First-principles data

[r2SCAN-L] ordered Mg0.5Cd0.5As2 (F222): ΔH_mix relative to CdAs2 (I4122) and MgAs2 (I4122) = 3.398 meV atom⁻¹